At the r2SCAN on HSE06 geometries level, F on C's site next to N on C's site in 4H-SiC in P63mc (4H polytype, charge +1, spin 1/2, on the hexagonal site of C and the quasi-cubic site of C, about C1 symmetry, nucleus: C with 4 Si at 1.86 to 1.90 Å, 1.86 Å from the atom with the most spin) (remark: this charge is never the stable one; in a test radical the isotropic part was over 25% off the all-electron value) shows a ¹³C Fermi contact term a of 38.0 MHz and a ¹³C anisotropic hyperfine parameter b (A∥ = a + 2b) of 4.36 MHz.